Calculated properties

compound, case, method, remark, formation energy at charge +1 [eV], formation energy at charge 0 [eV], formation energy at charge -1 [eV]
nitrogen substituting for oxygen in amorphous indium gallium zinc oxide (In:Ga:Zn = 5:1:3), "site mean, EF set to the CBM, μ values = ½E(N2) and ½E(O2)", HSE06 (relaxed in HSE06), "a learned potential made the glass; not checked against measurements, and a related check on crystals missed", 5.28, 4.71, 4.14